PBEsol on HSE06 geometries predicts that Mg-site Re in periclase (MgO) (charge +3, spin 1, about D4h symmetry, nucleus: Mg with 6 O at 2.03 to 2.19 Å, 3.06 Å from the atom with the most spin, mean of 8 alike) (remark: the isotropic part lacks core polarization) has an isotropic hyperfine constant a(²⁵Mg) of -1.54 MHz and an anisotropic ²⁵Mg hyperfine coupling constant b (A∥ = a + 2b) of -0.21 MHz.